Calculated properties

Cl-terminated Si(111) (one Cl per surface Si atom), recoil ejection of SiCl from the surface, kick 50° from the outward normal at a random open azimuth to the group SiCl as a whole, which has 3 Si-Si bonds to the surface and whose Si lies 2.06 Å below the highest atom, 1.15 nm² cell at 0 K / DFT-r2SCAN (remark: Bader's method divides the host's own bonds unreliably) / Bader charge on the kicked Si atom before the kick 0.76 e / mean Bader charge ⟨q_Si⟩ of its bonding partners before the recoil 0.01 e